Computed values

Calculations on NbNi₁₂Ge₃ (space group #123) with r²SCAN yield a bandwidth of hyperbolic dispersion of 0.00 eV and an average interband ε₂ between 800 and 2500 nm of 55.

With r²SCAN, we obtain for TiTa₅W₂ (space group #139) a bandwidth of hyperbolic dispersion of 0.00 eV and an average interband ε₂ between 800 and 2500 nm of 29.

Calculations on Ti₅Al₂Sn (space group #139) with r²SCAN yield a bandwidth of hyperbolic dispersion of 0.00 eV and an average interband ε₂ between 800 and 2500 nm of 44.

Calculations on YNi4Ga (space group Cmmm) with r²SCAN yield a bandwidth of hyperbolic dispersion of 0.00 eV and an average interband ε₂ between 800 and 2500 nm of 48.

With r²SCAN, we obtain for Y3RhPt2Zn2In (space group Amm2) a bandwidth of hyperbolic dispersion of 0.00 eV and an average interband ε₂ between 800 and 2500 nm of 39.

Calculations on CaLa₄Au₅ (space group #123) with r²SCAN yield a bandwidth of hyperbolic dispersion of 0.00 eV and an average interband ε₂ between 800 and 2500 nm of 29.

With r²SCAN, we obtain for La₂PtZn₂ (space group #12) a bandwidth of hyperbolic dispersion of 0.00 eV and an average interband ε₂ between 800 and 2500 nm of 44.

With r²SCAN+rVV10, we obtain for Ca₄La₂Sb₃O₂ (space group #139) a bandwidth of hyperbolic dispersion of 0.50 eV and an average interband ε₂ between 800 and 2500 nm of 1.0.

Calculations on Y₂Ni₂Sn (space group #71) with r²SCAN yield a bandwidth of hyperbolic dispersion of 0.00 eV and an average interband ε₂ between 800 and 2500 nm of 31.

With r²SCAN, we obtain for Mg₃Pd₂AuGa₃ (space group #189) a bandwidth of hyperbolic dispersion of 0.00 eV and an average interband ε₂ between 800 and 2500 nm of 51.

With r²SCAN, we obtain for Ca₅Pd₂Pt (space group #140) a bandwidth of hyperbolic dispersion of 0.00 eV and an average interband ε₂ between 800 and 2500 nm of 32.

With r²SCAN, we obtain for SrNiPd2Ga4 (space group R-3m) a bandwidth of hyperbolic dispersion of 0.00 eV and an average interband ε₂ between 800 and 2500 nm of 29.

With r²SCAN, we obtain for BaAg₃Zn₂ (space group #63) a bandwidth of hyperbolic dispersion of 0.00 eV and an average interband ε₂ between 800 and 2500 nm of 46.

Calculations on Ca₂ZnSn (space group #38) with r²SCAN yield a bandwidth of hyperbolic dispersion of 0.00 eV and an average interband ε₂ between 800 and 2500 nm of 18.

With r²SCAN, we obtain for Lu₂Au₂In (space group #127) a bandwidth of hyperbolic dispersion of 0.00 eV and an average interband ε₂ between 800 and 2500 nm of 41.

With r²SCAN, we obtain for Y2ScRh3 (space group Cmmm) a bandwidth of hyperbolic dispersion of 0.00 eV and an average interband ε₂ between 800 and 2500 nm of 34.